{"formula": "La2Au2Sb", "sg": "P4/mbm", "xc": "r²SCAN+rVV10", "C_abs/V of a small sphere in water (400–700 nm) [μm²/μm³]": 17, "C_abs/V of a small sphere in water (700–1350 nm) [μm²/μm³]": 5.5}
{"formula": "WRh2Zn", "sg": "P4/mmm", "xc": "r²SCAN", "ρλ along the worst axis [×10⁻¹⁶ Ω m²]": 9.55}
{"formula": "Rb6BaI8", "sg": "Fm-3m", "xc": "r²SCAN+rVV10", "average net Bader charge per Rb atom [e]": 0.83, "average net Bader charge per Ba atom [e]": 1.50, "average net Bader charge per I atom [e]": -0.81}
{"formula": "TiTaPd4", "sg": "P4/mmm", "xc": "r²SCAN", "EFG tensor eigenvalue Vzz for Ti [×10²¹ V/m²]": 0.77, "(Vxx − Vyy)/Vzz at the Ti site": 0.00, "Ti quadrupolar coupling constant CQ (absolute value) [MHz]": 4.60, "maximum titanium nuclear quadrupole resonance (NQR) frequency [MHz]": 0.986, "EFG tensor eigenvalue Vzz for Ta [×10²¹ V/m²]": 1.13, "(Vxx − Vyy)/Vzz at the Ta site": 0.00}